Calculations on gaseous Ru(vtms)(CO)4 (name: tetracarbonyl(vinyltrimethylsilane)ruthenium) with ωB97X-D3(BJ) yield a length of the shortest bond between central Ru and ligand C of 1.935 Å, a longest Ru–C distance from the central atom to a ligand of 2.213 Å, a smallest angle subtended at ruthenium by two bonded carbon atoms of 90 degrees, a maximum C–Ru–C valence angle of 176 degrees, a smallest C-Ru-vtms angle of 86 degrees and a largest C-Ru-vtms angle of 126 degrees.